Simulation summary

bare Cu(111), tetrakis(dimethylamido)hafnium adsorbed on a full inhibitor layer of acetylacetone (enol) (bound by Hacac → C5H7O2* + ½ H2; 2.7 per nm²), less one molecule per cell,, 1.48 nm² cell, gas at 10 Pa by transition-state theory on optB88-vdW//r2SCAN+rVV10 (remark: not checked against measurements; the inhibitors move aside, over an unknown barrier; with estimated vibrations) → log10 of the equilibrium fractional coverage by the intact molecule, ignoring reactions (250 °C) -7.7
bare (110) face of molybdenum, HfCl4 adsorbed on a full inhibitor layer of ethanol (bound by EtOH → C2H5O* + ½ H2; 5.9 per nm²), less one molecule per cell,, 1.54 nm² surface unit cell, gas-phase pressure of 10 Pa by transition-state theory on r2SCAN+rVV10 (remark: not checked against measurements; it binds more strongly between the inhibitors; its electronic state is in doubt; rates may be too high at low temperature; the reference layer relaxed to a lower form; with estimated vibrations) → log10 of the equilibrium fractional coverage by the intact molecule, ignoring reactions (250 °C) -10.0
OH-terminated amorphous SiO2 (4.1 OH nm⁻²), MoOCl4 adsorbed on a full inhibitor layer of acetic acid (bound by AcOH + OH* → C2H3O2* + H2O; 3.4 per nm²), 1.45 nm² surface unit cell, gas-phase pressure of 10 Pa by transition-state theory on optB88-vdW//r2SCAN+rVV10 (remark: not checked against measurements; one patch of a glass that a learned potential made; the slab has a lower form; with estimated vibrations) → log10 of the equilibrium fractional coverage by the intact molecule, ignoring reactions (400 °C) -5.3
OH-terminated amorphous Al2O3 (7.2 OH nm⁻²), WCl5 adsorbed on a full inhibitor layer of acetic acid (bound by AcOH + OH* → C2H3O2* + H2O; 5.4 per nm²), less one molecule per cell,, 1.11 nm² surface unit cell, gas-phase pressure of 10 Pa by transition-state theory on rev-vdW-DF2//r2SCAN+rVV10 (remark: not checked against measurements; one patch of a glass that a learned potential made; the reference layer relaxed to a lower form; the slab has a lower form; with estimated vibrations) → log10 of the equilibrium fractional coverage by the intact molecule, ignoring reactions (400 °C) -4.8
non-crystalline Si3N4 with 4.3 surface NH2 and 4.3 surface NH per square nanometer, (cyclopentadienyl)tris(dimethylamido)hafnium adsorbed on a full inhibitor layer of benzenethiol (bound by PhSH + NH2* → C6H5S* + NH3; 3.4 per nm²), 1.16 nm² surface unit cell, gas-phase pressure of 10 Pa by transition-state theory on rev-vdW-DF2//r2SCAN+rVV10 (remark: not checked against measurements; one patch of a glass that a learned potential made; the slab has a lower form; with estimated vibrations) → log10 of the equilibrium fractional coverage by the intact molecule, ignoring reactions (250 °C) -9.7
bare (0001) face of ruthenium, tricarbonyl(2,3-dimethylbutadiene)ruthenium adsorbed on a full inhibitor layer of (dimethylamino)trimethylsilane (bound by SiMe3(NMe2) → SiC5H14N* + ½ H2; 1.9 per nm²), 1.57 nm² surface unit cell, gas-phase pressure of 10 Pa by transition-state theory on r2SCAN+rVV10 (remark: not checked against measurements; it binds more strongly between the inhibitors; with estimated vibrations) → log10 of the equilibrium fractional coverage by the intact molecule, ignoring reactions (250 °C) -10.0
OH-terminated amorphous HfO2 (6.7 OH nm⁻²), (cyclopentadienyl)tris(dimethylamido)hafnium adsorbed on a full inhibitor layer of (dimethylamino)trimethylsilane (bound by SiMe3(NMe2) + H* → SiC3H9* + C2H7N; 2.5 per nm²), less one molecule per cell,, 1.19 nm² surface unit cell, gas-phase pressure of 10 Pa by transition-state theory on rev-vdW-DF2//r2SCAN+rVV10 (remark: not checked against measurements; one patch of a glass that a learned potential made; with estimated vibrations) → log10 of the equilibrium fractional coverage by the intact molecule, ignoring reactions (250 °C) -6.9
bare TiN(100), tricarbonyl(trimethylenemethane)ruthenium adsorbed on a full inhibitor layer of butanethiol (bound by BuSH → C4H9S* + ½ H2; 5.6 per nm²), 1.78 nm² cell, gas at 10 Pa by transition-state theory on rev-vdW-DF2//r2SCAN+rVV10 (remark: not checked against measurements; its electronic state is in doubt; the reference layer relaxed to a lower form; with estimated vibrations) → log10 of the equilibrium fractional coverage by the intact molecule, ignoring reactions (250 °C) -12.1
bare W(110), Mo(CO)6 adsorbed on a full inhibitor layer of (dimethylamino)trimethylsilane (bound by SiMe3(NMe2) → SiC5H14N* + ½ H2; 2.0 per nm²), 1.48 nm² cell, gas at 10 Pa by transition-state theory on rev-vdW-DF2//r2SCAN+rVV10 (remark: not checked against measurements; it binds more strongly between the inhibitors; with estimated vibrations) → log10 of the equilibrium fractional coverage by the intact molecule, ignoring reactions (250 °C) -9.8